Computed values

Ga2AlAs3 (space group Cmc2_1) by PET-MAD-S 1.6+D3(BJ) (machine-learned potential) → ΔH_f -0.48 eV atom⁻¹
high-temperature LaBO3 by MACE-MPA-0 (machine-learned potential) → ΔH_f -3.27 eV atom⁻¹
Ta2NbVO10 (space group Pm) by RPBE → ΔH_f -2.63 eV atom⁻¹
Zr3CN2 (space group I4/mmm) by DFT-PBE (remark: doubtful: it includes the strain energy of another functional's geometry) → ΔH_f -1.51 eV atom⁻¹